## CsNaLa2Th5Sb8 (P3m1)
r2SCAN+rVV10 results
volume: 34.7 Å³/atom

## Ba12Mg2ZrAs8Se4 (P2), (100) surface
the study of adsorption in HSE06 (starting from r2SCAN+rVV10's structures) results
adsorption energy of S by HSE06: -1.15 eV

## Zr5Ge4 (P2_1/c)
DFT (r2SCAN) results
density: 7.13 g/cm³
energy above competing phases: -34 meV/atom
cohesive energy: 5.81 eV/atom
states at Fermi level: 0.58 per eV per atom

## Nb3Rh11Cu4 (Cmmm)
DFT (r2SCAN) results
density: 11.16 g/cm³
energy above competing phases: 22 meV/atom
cohesive energy: 5.63 eV/atom
states at Fermi level: 0.62 per eV per atom

## Al2S3 (aluminum sulfide) (R-3c)
hybrid DFT (HSE06) results
computed band gap: 3.37 eV
experiment: Al2S3 (wurtzite): band gap = 4.1 eV (298 K)

## TiPt2Zn (P4/mmm)
DFT (r2SCAN) results
formation energy: -0.74 eV/atom

## W2NiPt3 (Pmma), neutral missing nickel atom
DFT (r2SCAN) results
change of the net moment by a vacancy: 0.00 μB

## SrYbBe4N4 (I422)
hybrid DFT (HSE06) results
remark: with spin-orbit coupling
energy above competing phases: 63 meV/atom

## CaTbGe3 (Pmmn), (001) facet
DFT (r2SCAN) results
work function: 2.23 eV

## Li6TeS2 (P3_112)
hybrid DFT (HSE06) results
formation energy: -1.33 eV/atom

## rhombohedral aluminum fluoride, (11-20) facet
DFT (r2SCAN) results
surface energy: 1.12 J/m2

## CaSiN2 (calcium silicon nitride) (P2_12_12_1)
DFT (r2SCAN) results
formation energy: -1.45 eV/atom

## Bi2CdO4 (C2/m)
r2SCAN+D4 results
density: 8.57 g/cm³
energy above competing phases: 17 meV/atom

## V9S (Cmcm)
DFT (r2SCAN) results
formation energy: -0.24 eV/atom

## Tl2Ti2O5 (Pbam)
DFT (r2SCAN) results
bulk modulus: 73 GPa

## Sc2Ni2In (P4/mbm)
DFT (r2SCAN) results
magnetic moment: 0.00 μB/atom